First-principles data

1. HfVSe2Te2 (Cm): MS-PBEl DOS spin polarization near EF 48.93 %, max. atomic spin moment ms 1.612 Bohr magnetons
2. V2CoNiSi2 (P-4m2), +1% biaxial strain in the (001) plane: revTPSS (remark: doubtful) DOS spin polarization near EF 52.87 %
3. SmS2 (P4/nmm): HSE06+D3(BJ) (remark: doubtful: differences from other cells or methods may come from unequal k-meshes, smearings or other settings) DOS spin polarization near EF 78.20 %
4. VPt3Se6Te2 (P3m1), -1% uniaxial strain along [11-20]: SCAN+rVV10 DOS spin polarization near EF 37.13 %, max. atomic spin moment ms 1.856 Bohr magnetons
5. Fe4MnAl2 (R-3m), at 2 GPa: PBEsol DOS spin polarization near EF -8.62 %, max. atomic spin moment ms 2.169 Bohr magnetons
6. Cd3MnS2Se2 (R-3m): N12 DOS spin polarization near EF 49.34 %, max. atomic spin moment ms 4.105 Bohr magnetons
7. EuCa6 (R-3), -1.2% biaxial strain in the (0001) plane: r2SCAN DOS spin polarization near EF 12.34 %, max. atomic spin moment ms 6.692 Bohr magnetons
8. LuMnOTe2 (C2/m): PBEsol (remark: doubtful) DOS spin polarization near EF 8.53 %
9. VTiMoS6 (P3m1), on the lattice of WTiMoS6: MS0 DOS spin polarization near EF 3.32 %, max. atomic spin moment ms 1.044 Bohr magnetons
10. Fe2CuAl2Ga (I4/mmm): PBEsol (remark: doubtful) DOS spin polarization near EF -6.61 %
11. Zr2Mo2CrC5 (R3m), -2% uniaxial strain along [0001]: HSE06 DOS spin polarization near EF -9.61 %, max. atomic spin moment ms 2.413 Bohr magnetons
12. Nd3Pt2In3 (P-62m): PBEsol DOS spin polarization near EF 69.55 %, max. atomic spin moment ms 3.037 Bohr magnetons
13. UPdSb (P63/mmc): LDA DOS spin polarization near EF 30.15 %, max. atomic spin moment ms 1.816 Bohr magnetons
14. VNb2WSe8 (Pmm2): LDA (remark: doubtful) DOS spin polarization near EF -1.85 %
15. Co3RuNi4Si4 (Pm): r2SCAN+rVV10 DOS spin polarization near EF -31.24 %, max. atomic spin moment ms 1.303 Bohr magnetons
16. CaEuFe4Si4 (Cmmm), -3% biaxial strain in the (010) plane: SCAN+rVV10 DOS spin polarization near EF -13.39 %, max. atomic spin moment ms 6.498 Bohr magnetons